Simulation summary

formula	functional	remark	result
As0.25Se0.51S0.24 glass	r²SCAN+rVV10	a learned potential made the glass	density 3.844 g/cm3; elastic modulus 13.0 GPa; mean coordination number ⟨r⟩ 2.25; average bond distance 2.341 Å; formation energy E_f 0.0149 eV per atom
In0.07Ge0.27Te0.3Se0.36 glass	r²SCAN with HSE06's shift	a learned potential made the glass	index of refraction (n) for 1550 nm light 3.509